First-principles data

[DFT (PBEsol)] wurtzite-type AlN with calcium substituted on 8.33% and titanium on 8.33% of the cation sites, (0001)-oriented film at -2% epitaxial strain, biaxial, one Al₄₀Ca₄Ti₄N₄₈ special quasirandom structure, uniform switching through the hexagonal layered (h-BN-type) phase (remark: not checked against measurements): ferroelectric switching energy barrier = 477.6 meV per formula unit, energy of the switched state relative to the initial state, with the dopant sites unchanged = 12.9 meV per formula unit, half the switched polarization along c = 136.0 μC cm⁻²
[LC-ωPBE-D3(BJ)/SMD//B3LYP-D4] the aqueous cleavage of the Ga-O bond of Ga(OH)2(H2O)-OSi(OH)3 (a cluster model of a silicate of Ga) by H2O2 (keeping its O-O bond), 3 further explicit waters, etchant at 1 mol/L, a path on which the metal first binds the new group (remark: this method missed its lab check; includes the metal's uptake of water; the metal may hold too few waters; forms with a further bridge, which can be much lower, were left out): reactant-complex free energy at 25 °C, referenced to the free reactants = -7.0 kJ/mol, Gibbs free energy change at 25 °C from the separated reactants to transition state 1 (Ga-O bond-forming step) = 15.0 kJ/mol, ΔG for forming the first intermediate, with the bond unbroken and a new non-water ligand on the metal, from the separate reactants at 25 °C = 7.6 kJ/mol, ΔG‡ of TS2 (2 H transfers) measured from the separated reactants at 25 °C = 16.2 kJ/mol, relative Gibbs energy ΔG of INT2 (bond uncleaved, incoming non-water group bound to the metal, 25 °C, separated reactants as zero) = 0.3 kJ/mol, Gibbs energy ΔG of transition state 3 (involving 2 hydrogen transfers) at 25 °C referenced to the reactants at infinite separation = 30.5 kJ/mol
[r²SCAN on r²SCAN+rVV10 geometries] F-terminated Si(100)-(2×1) (one F per dimer atom), C atom (bonded to 3 H and Al; C-Al 1.97 Å; one of 2 alike) of intact adsorbed AlMe3, θ = 0.85 nm⁻² (remark: at best metastable, as a reacted form is lower): ground-state q_Bader(C) = -0.73 e, QTAIM charge of C in the presence of the core hole, including the hole's charge = -1.35 e, Bader electrons gained by the adsorbate upon core-hole creation (overestimates the charge transfer) = 0.11, range (max − min) of C 1s shifts over like atoms in the initial-state approximation = 0.06 eV
[HSE06 hybrid DFT] ZnO, defect pair of Zn-site Ag and Zn-site Na, charge 0, spin 1, about Cs symmetry, nucleus: Zn with 4 O at 1.95 to 1.96 Å, 3.35 Å from the atom with the most spin, mean of 2 alike (remark: the isotropic part lacks core polarization): ⁶⁷Zn HFC tensor eigenvalue of least magnitude = -4.61 MHz, ⁶⁷Zn principal hyperfine coupling constant (intermediate in magnitude) = -5.30 MHz, ⁶⁷Zn A-tensor principal value (largest by magnitude) = -6.92 MHz
[HSE06 hybrid DFT] MgO, defect pair of Mg-site Ga and Mg-site Li, charge +1, spin 1/2, about Cs symmetry, nucleus: O with 5 Mg at 2.14 to 2.22 Å and 1 Li at 2.31 Å, with the most spin (remark: HSE06, which gave the structure, may spread the hole too far): Fermi contact hyperfine coupling a_iso of ¹⁷O = -38.0 MHz, anisotropic part b of the ¹⁷O hyperfine interaction (A∥ = a_iso + 2b) = -103 MHz, ¹⁷O NQCC = -13.4 MHz, quadrupole asymmetry parameter = 0.00, net spin within the atom's Voronoi cell = 0.679 electrons, integrated s spin density inside the atomic PAW sphere = 0.010 electrons
[HSE06 ΔSCF] SiO₂ on InGaZnO₄ (both amorphous, model 2), Zn atom (bonded to 4 O at 1.95 to 2.17 Å; 4.5 Å from the defect's centre; 0.9 Å into the amorphous InGaZnO4 from the interface) at an O vacancy with 2 N in place of 2 O beside it (charge +5; spin moment 1 μB; 4.0 Å into the amorphous InGaZnO4 from the interface) in a stack (remark: atoms' shifts narrowly missed their lab check; one small model of the interface; the mean of any spin-split line; includes a wider rearrangement of the stack; an unsure alignment; atoms move off their sites; the defect has rebonded away from its first site): change in the same atom's Zn 2p binding energy on introducing the defect = 1.39 eV
[r²SCAN+rVV10 on rescaled rev-vdW-DF2 geometries] scandium replacing one tantalum atom 0.9 Å below the nitrogen-terminated (101̄1) face of ε-phase TaN (remark: the same calculation in rev-vdW-DF2 missed its lab check on pure metals): substitutional energy of Sc at the Ta site (μ_Sc and μ_Ta from the pure solids) = -1.08 eV, segregation energy relative to the equivalent site 3.3 Å below the surface (negative if this site is favored) = -0.68 eV
[r2SCAN meta-GGA] theta-phase CuAl₂, (112)[11̄0] symmetric tilt GB, Ge on Al site, solute coverage of one atom per 0.83 nm² (remark: not checked against measurements; the fracture surfaces are metastable): Rice-Wang embrittlement energy per solute atom, signed negative for embrittlers and positive for cohesion enhancers, solute at its lowest-energy site on either fracture surface = -1.10 eV, Δ(2γ_int), solute at its most stable site on either fracture surface = -0.21 J m⁻², surface segregation energy from a substitutional site in bulk CuAl₂, solute at its most stable site on either fracture surface (negative if bound) = -1.14 eV
[B3LYP-D4/C-PCM] second transition state for cleavage of the Si–O bond in the SiO₂ cluster model SiF₃-OSi(OH)₃ by OH⁻ in water, 2 further explicit waters, etchant at 1 mol/L, associative path; at this point: Si-O forms: length of the Si–O bond to the leaving group = 1.682 Å, abs(ν_imag) = 44 1/cm, forming Si–O bond distance = 2.420 Å, bond angle between the attacking and departing groups = 177 degrees
[r2SCAN meta-GGA] bixbyite In2O3 (Ia-3), Te on O's site, net spin 1 μB at charge +5 and 0 μB at charge +4 (remark: one charge is never the lowest (negative U); it has rearranged away from the named sites; an unsure charge correction; one charge would lose its carrier to a band; such values missed their lab check): full width at half maximum of the emission band at 0 K for electron capture at charge +5 = 0.43 eV
[LAK ΔSCF on r²SCAN geometries] amorphous In-Zn-O with In:Zn = 2:1, defect-free, melt-quenched sample 4 (remark: such values missed their lab check; a learned potential made the glass): change in the site-averaged binding-energy spacing ΔEB(O 1s − In 3d) on going from crystalline In₂O₃ to the sample = -0.19 eV, change in the site-averaged binding-energy spacing ΔEB(O 1s − Zn 2p) on going from crystalline ZnO to the sample = -0.57 eV
[rev-vdW-DF2//r²SCAN+rVV10] rutile TiO₂(110) after surface fluorination to a terminal F coverage of 5.2/nm² and a bridging F coverage of 5.2/nm², etch step *TiF + HF(g) → *TiF-F + H (on 1 O) (HF splitting its H-F bond), 1.15 nm² surface cell (remark: not checked against measurements; sensitive to the slab's thickness; the surface is metastable, as it has a lower form): adsorption energy E_ads prior to reaction, with negative values for exothermic adsorption = -0.20 eV, energy of reaction, separated reactants to product = 0.73 eV
[r²SCAN-D4/SMD//B3LYP-D4 with no outer waters] aqueous conversion of [Ce(C5H7O2)2(H2O)4]⁺ (square antiprismatic, doublet, ligand bound by 4 carbonyl O) to [Ce(C5H7O2)2(H2O)5]⁺ (capped square antiprismatic, doublet, ligand bound by 4 carbonyl O), balanced by liquid water; ligand, in any protonation state: acetylacetonate (remark: not checked against measurements; Ce's f orbital was held fixed, which can move it by several kJ/mol): change in standard Gibbs free energy at 25 °C = 0.7 kJ/mol
[PBEsol on r²SCAN geometries] RhAl (No. 221), Pd impurity, chemical-potential range limited by precipitation of the pure elements or by vacancies forming spontaneously, without other compounds as competing phases (remark: the same calculation in r2SCAN missed its lab check; may not be converged with the cell's size; this route is in doubt): activation energy for Al-vacancy-mediated diffusion at equilibrium under Rh-rich conditions, referenced to the most stable site = 3.20 eV, equilibrium activation energy for diffusion by the Al vacancy mechanism, relative to its most stable site (Al-rich limit) = 8.02 eV
[HSE06 hybrid DFT] ordered Hf₀.₅Zr₀.₅O₂ (No. 7), defect pair of O-site C and Hf-site Ti, polar orthorhombic phase, Hf and Zr in alternate (001) planes, charge +1, spin 1/2, on the O site with 2 Hf and 1 Zr at a mean 2.11 Å, about C1 symmetry, nucleus: O with 2 Zr at 2.00 to 2.08 Å and 1 Ti at 2.33 Å, 2.64 Å from the atom with the most spin (remark: this charge is never the stable one): Fermi contact hyperfine coupling a_iso of ¹⁷O = -13.0 MHz, anisotropic part b of the ¹⁷O hyperfine interaction (A∥ = a_iso + 2b) = -4.19 MHz, net spin within the atom's Voronoi cell = 0.029 electrons, integrated s spin density inside the atomic PAW sphere = 0.002 electrons, local p-channel spin population (PAW-sphere projection) = 0.020 electrons
[HSE06 ΔSCF on r²SCAN+rVV10 geometries] bare Ge(100), with buckled dimers (p(2×2)), surface Ge atom (bonded to 3 Ge, and to Si of the adsorbate; 0.5 Å below the adsorbate-free surface's top heavy atom) beside the adsorbed product of the step SiH(NMe2)3 → SiH(NMe2)2* + NMe2*, coverage 0.78 per nm² (remark: its lab check passed, but had no case like this; a 3p hole stands in for the 3d one; the product may have lower forms): Ge 3d5/2 core ionization energy (relative to the vacuum level of the surface with no adsorbate, calibrated using one experimental peak) = 33.96 eV, Ge 3d5/2 binding energy shift relative to the substrate peak = 0.13 eV
[HSE06 hybrid DFT] m-ZrO₂, defect pair of Zr-site Y and a H interstitial defect, charge -1, spin 1/2, about C1 symmetry, nucleus: O with 4 Zr at 2.15 to 2.26 Å, 3.87 Å from the atom with the most spin (remark: this charge is never the stable one): smallest-magnitude principal value of the ¹⁷O hyperfine tensor = 1.84 MHz, ¹⁷O A-tensor eigenvalue of intermediate magnitude = 2.08 MHz, largest-magnitude principal value of the ¹⁷O hyperfine tensor = -6.50 MHz, core-polarisation term of the isotropic ¹⁷O HFCC = 1.76 MHz
[r2SCAN meta-GGA] 4H-SiC (P63mc) with Mn on 1.56% of the Si sites (7.6×10²⁰ cm⁻³), periodic array of neutral dopants, site beside 4 C (quasi-cubic), at the undoped r2SCAN lattice, site symmetry 3m, no spin-orbit coupling (remark: not checked against measurements; another form is close in energy, and other methods may prefer it): doping-induced valence band edge shift (aligned at the host cores) = -0.065 eV, retained spectral weight at the valence band maximum (VBM) = 88 %, percentage contribution of manganese to the valence band maximum (VBM) = 1.3 %, VB edge exchange splitting (minority spin minus majority spin) = 0.027 eV, conduction-band shift ΔEc relative to the undoped crystal, aligned at the host cores = -0.042 eV, spectral weight retained by the conduction band edge = 51 %
[r²SCAN with HSE06 band edges] Dy2O3 (Ia-3), Rh on Dy's site, on the 8a site with 6 O neighbours at a mean 2.28 Å (remark: less sure for a partly filled d or f shell; the carriers may be the host's own; a charge may not be stable; the host's gap may be too narrow): charge-state transition level (+3/+2) referenced to the VBM = 0.54 eV, charge-state transition level (+3/+2) under the CBM = 4.91 eV
[r²SCAN+rVV10] ZnEt2 adsorbed on GaAs(100)-(2×2), ending in As-S pairs, molecular adsorption, coverage 0.78 nm⁻² (remark: at best metastable, as a reacted form is lower in r2SCAN+rVV10): surface distortion energy = 0.01 eV, ΔE_def of the adsorbate = 0.03 eV, interaction energy of the deformed adsorbate and surface = -0.89 eV, Ec^nl contribution to E_ads = -0.45 eV
[r2SCAN meta-GGA] interstitial H near the interface of orthorhombic Hf0.5Zr0.5O2(100) on amorphous Al2O3, 3.5 Å into the amorphous Al2O3 from interface 1, bonded to 1 O at charge +1, bonded to 2 Al at charge -1 (remark: one site in one model; shallow levels aren't counted; its depth differs with its charge): most stable charge state for EF at the valence band maximum of orthorhombic Hf₀.₅Zr₀.₅O₂ = 1 e, stable charge state with the Fermi level at the CBM of orthorhombic Hf₀.₅Zr₀.₅O₂ = -1 e
[RPBE] HfC (No. 225), under (111)[112̄] shear, all other stress components relaxed (remark: the same calculation in r2SCAN missed its lab check; in r2SCAN an instability sets in before the peak): theoretical shear strength at the first true-stress peak = 49.5 GPa
[DFT (PBEsol)] Ru substituting for Sc at the Σ3 (112)[1-10] symmetric tilt grain boundary in L12 Al3Sc, 0.61 solute atoms per nm² (remark: not checked against measurements): minimum E_seg with respect to an equivalent bulk Al₃Sc site (negative if bound) = -1.40 eV
[HSE06 hybrid DFT] C (Fd-3m), Al on C's site next to S on C's site, in its lowest form at each charge: E_f(strained) − E_f(unstrained) for q = -1 at EF = E_VBM, hydrostatic ΔV/V0 = -1.5% = 834 meV, E_f(strained) − E_f(unstrained) for q = -1 at EF = E_VBM, hydrostatic ΔV/V0 = +1.5% = -818 meV, formation energy relative to the unstrained crystal at -2% biaxial strain in the (001) plane, most stable orientation, defect charge -1, Fermi energy at the valence band edge = 1525 meV, formation energy relative to the unstrained crystal at +2% biaxial strain in the (001) plane, most stable orientation, defect charge -1, Fermi energy at the valence band edge = -2704 meV, strain-induced shift in formation energy for the lowest-energy defect orientation, uniaxial stress along [110], -1% strain, q = -1, EF = E_VBM = 258 meV, strain-induced shift in formation energy for the lowest-energy defect orientation, uniaxial stress along [110], +1% strain, q = -1, EF = E_VBM = -972 meV